With transition-state theory on optB88-vdW//r2SCAN+rVV10, we obtain for MoO2Cl2 adsorbed on a full inhibitor layer of methanethiol (bound by MeSH + OH* → CH3S* + H2O; 4.5 per nm²), less one molecule per cell, on OH-terminated amorphous Al2O3 (7.2 OH nm⁻²) (supercell area 1.11 nm², p_gas = 10 Pa) (remark: not checked against measurements; one patch of a glass that a learned potential made; the slab has a lower form; with estimated vibrations) a log10(θ) at adsorption-desorption equilibrium for the intact molecule, 400 °C, reactions ignored of -4.7.

Calculations on the reaction AlMe2(OiPr) → AlMe(OiPr)* + Me* (AlMe2(OiPr) = isopropoxodimethylaluminium) at a full inhibitor layer of acetylacetone (enol) (bound by Hacac → C5H7O2* + ½ H2; 2.7 per nm²) on bare Cu(111) (1.48 nm² cell, gas at 10 Pa) with transition-state theory on optB88-vdW//r2SCAN+rVV10 (remark: not checked against measurements; from a constrained structure, not a true saddle; the inhibitors move aside, over an unknown barrier; the top may be a constrained point on the way into the layer; with estimated vibrations) yield a common logarithm of the forward reaction rate coefficient (per second, from the adsorbed state) at 250 °C of 0.6.

With optB88-vdW//rev-vdW-DF2, we obtain for CHCHO on Mo(110) (remark: the same calculation in rev-vdW-DF2 missed its lab check) a formation energy (gas-phase references: CH4, H2O, H2) of 0.86 eV.

With ωB97M-V//ωB97X-D3(BJ), we obtain for the product complex of the gas-phase protolysis WH2Cp2 + N2H4 → WH2(NH2NH)Cp + CpH (singlet) (remark: not checked against measurements) a ΔH_298 with respect to the isolated reactants of 68.1 kJ mol⁻¹.

Calculations on Ir (space group Fm-3m) (in compression along [110], other stresses relaxed) with r2SCAN (remark: past the first instability in r2SCAN) yield a shortest Ir–Ir bond length at peak stress among bonds present in the unstrained crystal of 2.24 Å and a largest separation of initially neighboring iridium atoms at the highest stress reached of 2.81 Å.

Calculations on Ru_i in baddeleyite-type HfO2 (charge +2, spin 1, about Ci symmetry, nucleus: Hf with 7 O at 2.04 to 2.21 Å, 2.97 Å from the atom with the most spin, mean of 2 alike) with DD-PBE0 on HSE06 geometries (remark: the ground state is unsure) yield an integrated spin magnetization in the atom's Voronoi volume of -0.001 electrons.

With r2SCAN+rVV10, we obtain for polar orthorhombic (space group No. 29) HfO2 co-substituted with Y (3.12% of cation sites) and Sc (3.12% of cation sites) plus compensating O-site vacancies (1.56% of O sites) (0 GPa, one Hf30YScO63 quasirandom supercell, spatially uniform +P to −P switching, tetragonal pathway) (remark: this method missed its lab check; real films switch at far lower fields) a homogeneous-switching coercive field from the path's steepest slope, forward of 15.8 MV/cm and a backward-switching intrinsic Ec, from the steepest gradient of the energy–polarization path of 14.8 MV/cm.

With CCSD(T)//ωB97X-D3(BJ), we obtain for gaseous GeHBr2 (name: dibromogermyl radical) (remark: not checked against measurements) an IE_v of 8.86 eV, an adiabatic ionization energy of 7.90 eV, a vertical electron affinity of 2.32 eV, an adiabatic electron affinity (EA_a) of 3.15 eV and an anion VDE of 3.74 eV.

Calculations on a Zn atom (with a share of the trapped electrons; neighbours O at 1.95, 2.04 and 2.04 Å; nearest metal Ga at 2.55 Å; 1.67 Å from the defect) at an O vacancy (charge 0; the missing O was bonded to 1 Ga and 2 Zn; nearest metals Ga at 1.5 Å, Zn at 1.7 Å, Zn at 2.8 Å, In at 3.1 Å and Ga at 3.6 Å) in amorphous InGaZnO4 of low density (4.75 g/cm³) with r2SCAN ΔSCF (remark: not checked against measurements; a learned potential made the glass) yield a Zn 2p XPS binding energy shift vs. the mean over Zn atoms in the defect-free film of 0.07 eV.

With r2SCAN molecular dynamics, we obtain for one impact of a neutral 15 eV Ar atom on fluorine-terminated silicon (100) in the 2×1 reconstruction (one F at each end of every dimer) (incident along the normal, aimed at a point 0.1 Å from the highest atom, which is F, on a line that passes 0.11 Å from F 1.5 Å above the top and 0.60 Å from Si at the top, slab at 0 K, depths below the host's highest atom, negative above it) (remark: one trajectory, not a mean) a projectile depth at 1.3 fs of -4.76 Å, a projectile depth at 8.9 fs of -4.11 Å, a projectile depth at 16.7 fs of -3.46 Å, a projectile depth at 23.9 fs of -2.96 Å, a projectile depth at 28.5 fs of -2.77 Å and a projectile depth at 70 fs of -2.45 Å.

With rev-vdW-DF2//r2SCAN+rVV10, we obtain for the reaction H* + H* → H2(g) (recombinative desorption) at neighbouring atoms of two dimers in one row (Si-H and Si-H) on H-covered Si0.75Ge0.25(001)-2×1 (2.41 nm² cell) (remark: not checked against measurements; one random arrangement of the alloy) a reaction energy to the separated products of 2.25 eV, an energy change of reaction up to the adsorbed products of 2.17 eV and a desorption energy E_des (gaseous product) of 0.08 eV.

Calculations on the gas-phase dissociative electron attachment e⁻ + Ru(acac) → Ru⁻ + acac (acac: acetylacetonato) with B2GP-PLYP-D3(BJ)//ωB97X-D3(BJ) (remark: not checked against measurements; a ground state's spin is unsure; an atom's spin-orbit lowering may be too small) yield a thermochemical onset at 0 K of 2.52 eV.

With r2SCAN-D4/SMD//B3LYP-D4, we obtain for the Si-N cleavage reaction in the SiN_x wet etch by aqueous HF (model cluster Si(NH2)F2-NHSiH3) (explicit solvation by 3 further H2O, 1 mol dm⁻³ etchant, by an associative mechanism) (remark: this method missed its lab check; the change with temperature is unreliable; ωB97M-V's Si-N barriers are far below those from measured etch rates) a log₁₀(k_TST/s⁻¹) per bond (80 °C, [etchant] = 1 M) of 6.7.

Calculations on an O atom (bonded to 1 Si at 1.56 Å and 1 Hf at 2.01 Å with an angle of 126°; 0.1 Å into the amorphous HfO2 from the SiO2/HfO2 interface nearest the channel's upper face) in a stack of film of HfO2 on SiO2-covered Si(001) with HSE06 ΔSCF (remark: atoms' shifts narrowly missed their lab check; one small model of the interface; includes this model's interface dipole) yield an O 1s binding energy minus its mean inside the amorphous SiO2 on the top side of the channel of -1.58 eV.

Calculations on the reaction RuOF2* → RuF2* + O* on Ru(0001) with rev-vdW-DF2 (remark: further bonds break past the saddle) yield a ruthenium-oxygen distance in the activated complex (bond being broken) of 2.48 Å, a ν_imag of the transition state (magnitude, slab frozen) of 214 cm⁻¹, a net charge on the adsorbate at the saddle point (Bader partitioning) of -1.21 e and a ZPE correction to the forward barrier of -0.03 eV.

As measured, W (bcc, Im-3m) at ambient pressure has a = 3.158 Å (293 K). Calculations on W (space group Im-3m) (P = 8 GPa, hydrostatic and constant) with RPBE yield a lattice parameter a of 3.168 Å.

Calculations on the band of the Si-O stretch of OH bonded to Mo and Si (mixed with the motion of the slab's own bonds; one mode per cell) at the reacting site after the step Mo(CO)6 → Mo(CO)5* + CO on α-cristobalite SiO2(101) with 4.9 single silanols per nm² (1.6 nm² cell) with PBEsol (remark: such values missed their lab check in r2SCAN+rVV10; the product may have lower forms) yield a harm. freq. of 867 cm⁻¹.

With HSE06, we obtain for La in place of Zr in a stack of (010) monoclinic ZrO2 between (001) TiN electrodes (2.7 Å from the outermost electrode layer at interface 1, site with 1 N + 6 O nearest neighbours, areal density 9.2×10¹³ cm⁻²) (remark: one site in one model) a number of electrons the electrode gains from the defect, from Bader analysis of -0.45 and a QTAIM atomic charge of La of 2.21 e.

With r2SCAN+rVV10, we obtain for TiO2 in the rutile structure (epitaxial (001) film, 25% of the misfit to IrO2 accommodated elastically, space group P42/mnm, undistorted rutile axes with a ≤ b) (remark: this method missed its lab check; r2SCAN+rVV10 missed a lab check of how strain shifts anatase's soft mode; undoped rutile TiO2 comes out much too soft) a soft-mode frequency along the a axis of 124 cm⁻¹, a soft-mode frequency ωs in the b direction of 124 cm⁻¹, an ω_soft (E ∥ c) of 118 cm⁻¹, a Δε_soft/ε_ion along a of 0.98, a soft-mode fraction of the ionic dielectric tensor component ε_ion,bb of 0.98 and a proportion of the ionic dielectric response along c arising from the soft phonon of 1.

With HSE06 on r2SCAN geometries, we obtain for an O atom (bonded to 2 In and 2 Zn at 1.99 to 2.25 Å) in amorphous multicomponent oxide with In, Ga and Zn cations in a mole ratio of 4:1:1 (quenched structure 1, no defects) (remark: such values missed their lab check; a learned potential made the glass; the sign means little, as η is near 1) a ¹⁷O QCC (C_Q) of -1.62 MHz.

With ωB97X-D3(BJ), we obtain for gaseous GaHBr⁺ (singlet, cation of: bromohydridogallium) a zero-point vibrational energy (ZPVE) of 0.217 eV.

With ωB97M-V/SMD//B3LYP-D4, we obtain for the oxidation of the In–P bond in In(OH)2(H2O)-PH2 (a cluster model of InP) by aqueous H2O2 in the presence of H3O⁺ (extra explicit H2O: 3, etchant: 1 M and preassociated, oxidation: multistep) (remark: this method missed its lab check; probably too high, as this functional overestimates saddles with a long O-O bond; includes the metal's uptake of water; the metal may hold too few waters) an electronic energy of the first transition state relative to the separated reactants (P-O forms, O-O breaks and 2 H transfers) of -6.8 kJ/mol.

With r2SCAN, we obtain for a Zn atom (with a share of the trapped electrons; neighbours O at 1.93, 2.08 and 2.13 Å; nearest metal Zn at 2.46 Å; 1.64 Å from the defect) at an O vacancy holding one H (charge -1; as H on metal; the missing O was bonded to 1 In and 3 Zn; nearest metals Zn at 1.6 Å, Zn at 1.8 Å, In at 2.0 Å, Zn at 2.2 Å and Zn at 3.1 Å) in amorphous multicomponent oxide with In, Ga and Zn cations in a mole ratio of 5:1:6 (remark: a learned potential made the glass; it may ionize in a larger cell; metals trap two of the electrons, and in HSE06 such forms are almost never as stable as charge +1) an additional s electron count in the atom's sphere compared with its defect-free value of 0.10.

With B2GP-PLYP-D3(BJ)//ωB97X-D3(BJ), we obtain for gaseous ZrCp2Me (name: bis(cyclopentadienyl)(methyl)zirconium) (remark: not checked against measurements) an IE_v of 5.68 eV and an adiabatic ionization energy of 5.65 eV.